Within r2SCAN+rVV10, MoOF4 adsorbed on a full inhibitor layer of aniline (bound by aniline → C6H6N* + ½ H2; 2.7 per nm²), less one molecule per cell, on bare W(110) slab (supercell area of 1.48 nm²) is found to have a shortest distance from the molecule's O to the surface's W of 2.04 Å, a shortest distance from the molecule's Mo to the surface's W of 2.64 Å, a height of the precursor's Mo relative to the undisturbed layer's topmost non-H atom of -0.3 Å and a q$_{Bader}$ of the adsorbed molecule of -1.98 e.